Calculated properties

Task: estimate the r2SCAN on r2SCAN+rVV10 geometries result for a vacuum-separated ZrO2 (101) slab containing 8 cation planes and constructed from the non-centrosymmetric orthorhombic structure (space group Pca2_1) (polar axis ∥ c, 1 O removed and 1 NH put in instead at each surface of a 37 Å² cell) (remark: not checked against measurements; includes the effect of the field from its faces' net charge; the bare film is only metastable; it may have no barrier to the lower form; only metastable).
Answer: E(products) − E(reactants) per O replaced by NH when the bare slab reacts with NH3 and liberates H2O 0.983 eV

Q: What does LDA on r2SCAN+rVV10 geometries give for a vacuum-separated Hf0.5Zr0.5O2 (011) slab containing 8 cation planes and constructed from the non-centrosymmetric orthorhombic structure (space group Pca2_1) (polar axis: c, ordering: alternate Hf/Zr planes, supercell: 1×2, O²⁻ transferred from negative to positive face: 1 per 75 Å²) (remark: not checked against measurements; the bare film is only metastable)?
A: The reaction energy per pair of charges placed on the surfaces, relative to the clean slab (negative if favourable) is -1.129 eV.